{"formula": "orthorhombic Rb3Li3Zn2CdS6", "sg": "F222", "xc": "PBEsol+D3", "remark": "doubtful: it includes the strain energy of another functional's geometry", "alloy formation enthalpy from the I-4m2 parent compounds RbLiCdS2 and RbLiZnS2 [meV/atom]": -0.800}